Within HSE06-D3(BJ)//r²SCAN+rVV10, a neutral C atom on Ge's site in clean Ge(001)-2×1, strained by −3.0% in its plane (1.20 nm² cell) (remark: r2SCAN+rVV10 missed its lab check; includes a rearrangement of the surface) is found to have a layer-9-to-layer-2 segregation energy, negative values favour segregation of -0.24 eV. Within rev-vdW-DF2//r²SCAN+rVV10, a neutral P atom on Si's site in clean Si(001)-2×1, with its top layer of As (2.36 nm² cell) (remark: r2SCAN+rVV10 missed its lab check) is found to have a layer-9-to-layer-2 segregation energy, negative values favour segregation of 0.32 eV, a layer-9-to-layer-3 segregation energy, inter-row position, negative values favour segregation of 0.27 eV, a third-layer segregation energy under a dimer row, referenced to the ninth layer, negative if favourable of -0.15 eV, a segregation energy from the ninth to the fourth atomic layer (between the dimer rows), negative if favourable of 0.18 eV, an E<sub>seg</sub>(9→4), site below a dimer row, negative = favourable of -0.07 eV and an E<sub>seg</sub>(9→6), negative = favourable of 0.01 eV. Within r²SCAN+rVV10, a neutral P atom on Si's site in otherwise bare Si(001)-2×1 surface with a full top layer of Ge atoms (cell cross-section 2.36 nm² parallel to the surface) (remark: this method missed its lab check; may include the trapping of the dopant's carrier) is found to have a layer-9-to-layer-2 segregation energy, negative values favour segregation of -0.53 eV, a layer-9-to-layer-3 segregation energy, inter-row position, negative values favour segregation of -0.08 eV, a third-layer segregation energy under a dimer row, referenced to the ninth layer, negative if favourable of -0.45 eV, a segregation energy from the ninth to the fourth atomic layer (between the dimer rows), negative if favourable of -0.11 eV, an E<sub>seg</sub>(9→4), site below a dimer row, negative = favourable of -0.44 eV and an E<sub>seg</sub>(9→6), negative = favourable of -0.13 eV. Within HSE06-D3(BJ)//r²SCAN+rVV10, a neutral Sb atom on Si's site in otherwise bare Si(001)-2×1 surface with a full top layer of Ge atoms (cell cross-section 2.36 nm² parallel to the surface) (remark: r2SCAN+rVV10 missed its lab check; its electronic state is in doubt; may include the trapping of the dopant's carrier) is found to have a layer-9-to-layer-2 segregation energy, negative values favour segregation of -0.63 eV, a layer-9-to-layer-3 segregation energy, inter-row position, negative values favour segregation of -0.33 eV, a third-layer segregation energy under a dimer row, referenced to the ninth layer, negative if favourable of -0.13 eV, a segregation energy from the ninth to the fourth atomic layer (between the dimer rows), negative if favourable of -0.32 eV, an E<sub>seg</sub>(9→4), site below a dimer row, negative = favourable of -0.21 eV and an E<sub>seg</sub>(9→6), negative = favourable of -0.14 eV. Within HSE06-D3(BJ)//r²SCAN+rVV10, a neutral Sn atom on Si's site in otherwise bare Si(001)-2×1 surface with a full top layer of Sb atoms (cell cross-section 2.36 nm² parallel to the surface) (remark: r2SCAN+rVV10 missed its lab check) is found to have a layer-9-to-layer-2 segregation energy, negative values favour segregation of -0.33 eV, a layer-9-to-layer-3 segregation energy, inter-row position, negative values favour segregation of -0.30 eV, a segregation energy from the ninth to the fourth atomic layer (between the dimer rows), negative if favourable of -0.21 eV, an E<sub>seg</sub>(9→4), site below a dimer row, negative = favourable of 0.13 eV and an E<sub>seg</sub>(9→6), negative = favourable of -0.01 eV. A neutral As atom on Si's site in otherwise bare Si(001)-2×1 surface with a full top layer of Sb atoms (cell cross-section 2.36 nm² parallel to the surface) was studied in rev-vdW-DF2//r²SCAN+rVV10 (remark: r2SCAN+rVV10 missed its lab check), where its layer-9-to-layer-2 segregation energy, negative values favour segregation equals -0.09 eV, its layer-9-to-layer-3 segregation energy, inter-row position, negative values favour segregation equals 0.09 eV, its segregation energy from the ninth to the fourth atomic layer (between the dimer rows), negative if favourable equals 0.07 eV, its E<sub>seg</sub>(9→4), site below a dimer row, negative = favourable equals 0.00 eV and its E<sub>seg</sub>(9→6), negative = favourable equals -0.01 eV. A neutral P atom on Si's site in otherwise bare Si(001)-2×1 surface with a full top layer of Sb atoms (cell cross-section 2.36 nm² parallel to the surface) was studied in r²SCAN+rVV10 (remark: this method missed its lab check), where its layer-9-to-layer-2 segregation energy, negative values favour segregation equals 0.07 eV, its layer-9-to-layer-3 segregation energy, inter-row position, negative values favour segregation equals 0.20 eV, its segregation energy from the ninth to the fourth atomic layer (between the dimer rows), negative if favourable equals 0.14 eV, its E<sub>seg</sub>(9→4), site below a dimer row, negative = favourable equals -0.09 eV and its E<sub>seg</sub>(9→6), negative = favourable equals 0.00 eV. A neutral C atom on Si's site in otherwise bare Si(001)-2×1 surface with a full top layer of Ge atoms (cell cross-section 2.36 nm² parallel to the surface) was studied in rev-vdW-DF2//r²SCAN+rVV10 (remark: r2SCAN+rVV10 missed its lab check), where its layer-9-to-layer-2 segregation energy, negative values favour segregation equals -0.11 eV, its layer-9-to-layer-3 segregation energy, inter-row position, negative values favour segregation equals 0.13 eV, its third-layer segregation energy under a dimer row, referenced to the ninth layer, negative if favourable equals -0.60 eV, its segregation energy from the ninth to the fourth atomic layer (between the dimer rows), negative if favourable equals 0.10 eV, its E<sub>seg</sub>(9→4), site below a dimer row, negative = favourable equals -0.51 eV and its E<sub>seg</sub>(9→6), negative = favourable equals -0.06 eV. A neutral P atom on C's site in H-covered diamond(001)-2×1 (cell cross-section 1.01 nm² parallel to the surface) was studied in rev-vdW-DF2//r²SCAN+rVV10 (remark: r2SCAN+rVV10 missed its lab check; a carrier lies partly on the slab's underside; its electronic state is in doubt), where its layer-9-to-layer-2 segregation energy, negative values favour segregation equals -2.08 eV, its layer-9-to-layer-3 segregation energy, inter-row position, negative values favour segregation equals -1.52 eV, its third-layer segregation energy under a dimer row, referenced to the ninth layer, negative if favourable equals 0.21 eV, its segregation energy from the ninth to the fourth atomic layer (between the dimer rows), negative if favourable equals -0.83 eV, its E<sub>seg</sub>(9→4), site below a dimer row, negative = favourable equals 0.42 eV and its E<sub>seg</sub>(9→6), negative = favourable equals -0.04 eV.